Simulation summary

| compound | space group | system | theory | remark | surface energy σ [J m-2] |
|---|---|---|---|---|---|
| AlB2-type Ga2Ba | - | (11-20) surface plane, 8.7 Å slab | PET-OMAD-S (machine-learned potential) | - | 0.7 |
| tetragonal Al3Ni2Pd | P4/mmm, #123 | (101) surface plane, 11.1 Å slab | HISS | doubtful: it includes the strain energy of another functional's geometry | 2.2 |
| InAlSe2 | P-1 | (010) surface, 20.2 Å film | TM | doubtful: it includes the strain energy of another functional's geometry | 0.2 |
| monoclinic InPdBa | C2/m, #12 | (010) surface plane, 4.7 Å slab | GGA-PBEsol | - | 0.8 |
| tetragonal ZnSiSb2 | I-42d, #122 | (110) surface plane, 8.5 Å slab | DFT-LDA | doubtful: it includes the strain energy of another functional's geometry | 0.7 |
| monoclinic Cd2SeTe | Cm, #8 | (010) surface plane, 8.9 Å slab | GGA-PBEsol | - | 0.2 |
| Ba2Sr8Mg | C2/m | (110) surface, 18.2 Å film | PET-MAD-S 1.6 (machine-learned potential) | - | 0.4 |
| orthorhombic Bi3Sr2 | Pnna, #52 | (001) surface plane, 6.6 Å slab | PET-MAD-S 1.6 (machine-learned potential) | - | 0.7 |
| hexagonal ZnTi6As2 | P-62m, #189 | (10-10) surface plane, 5.9 Å slab | MACE-MPA-0 (machine-learned potential) | - | 1.5 |
| monoclinic Sn2Ag4La3Ge2 | C2/m, #12 | (110) surface plane, 6.5 Å slab | r2SCAN+SOC | doubtful: it includes the strain energy of another functional's geometry | 1.1 |
| Sr2CdPAs | Cmc21 | (100) surface, 8.7 Å film | HSE06 hybrid DFT | - | 0.9 |
| orthorhombic Pt2Ru5 | Immm, #71 | (010) surface plane, 3.8 Å slab | GGA-PBEsol | - | 3.0 |
| monoclinic Hg2CdS3 | Cc, #9 | (010) surface plane, 12.4 Å slab | PBEsol+D3(BJ) | doubtful: it includes the strain energy of another functional's geometry | 0.6 |
| Ba2SrZn2Ga2 | R-3m | (11-20) surface, 4.5 Å film | GGA-PBEsol | - | 0.6 |
| cubic FeMn2Ge | F-43m, #216 | (110) surface plane, 10.0 Å slab | PET-OMat-S (machine-learned potential) | - | 1.9 |
| cubic CrV | Fd-3m, #227 | (111) surface plane, 16.6 Å slab | GGA-PBEsol | - | 3.5 |
| trigonal IrRu2Sc3 | P-3m1, #164 | (10-10) surface plane, 7.8 Å slab | r2SCAN meta-GGA | - | 2.3 |
| monoclinic V2Y2O7 | C2/m, #12 | (110) surface plane, 10.7 Å slab | GGA-PBEsol | - | 1.0 |
| tetragonal InAu2Mg3 | P4/mmm, #123 | (101) surface plane, 12.5 Å slab | r2SCAN meta-GGA | - | 0.9 |
| cubic Mg2Ca6N | Fm-3m, #225 | (111) surface plane, 11.8 Å slab | HSE06 hybrid DFT | doubtful: it includes the strain energy of another functional's geometry | 0.6 |
| monoclinic Li3Cs2Br5 | C2/m, #12 | (010) surface plane, 4.3 Å slab | r2SCAN meta-GGA | - | 0.2 |
| trigonal ULi2N2 | P-3m1, #164 | (10-11) surface plane, 10.5 Å slab | DFT-LDA | doubtful: it includes the strain energy of another functional's geometry | 1.2 |
| tetragonal AgMgSr2 | P4/mmm, #123 | (110) surface plane, 11.1 Å slab | HSE03+SOC | doubtful: it includes the strain energy of another functional's geometry | 0.4 |
| hexagonal ZnLaSi | P-6m2, #187 | (11-20) surface plane, 23.0 Å slab | r2SCAN meta-GGA | - | 1.4 |
| trigonal SnPbK2As2 | P3m1, #156 | (11-20) surface plane, 6.3 Å slab | PET-MAD-S 1.6+D3(BJ) (machine-learned potential) | - | 0.5 |
| monoclinic BiAuPtBaSb | P2_1/m, #11 | (010) surface plane, 9.6 Å slab | r2SCAN meta-GGA | - | 0.6 |
| orthorhombic Pd5Rh | Cmmm, #65 | (010) surface plane, 17.4 Å slab | vdW-DF-cx | doubtful: it includes the strain energy of another functional's geometry | 2.0 |
| orthorhombic Pd2Mo | Cmcm, #63 | (100) surface plane, 12.3 Å slab | r2SCAN meta-GGA | - | 2.3 |
| cubic Al3Dy | Pm-3m, #221 | (111) surface plane, 4.9 Å slab | GGA-PBEsol | - | 1.4 |
| Y2BiSbO8 | Cmmm | (010) surface, 3.6 Å film | GGA-PBEsol | - | 0.9 |
| monoclinic TaHf2Mg3N6 | C2/m, #12 | (100) surface plane, 6.6 Å slab | r2SCAN meta-GGA | - | 1.4 |
| ZrTa3Al2C2 | P3m1 | (11-20) surface, 7.8 Å film | HISS | doubtful: it includes the strain energy of another functional's geometry | 2.9 |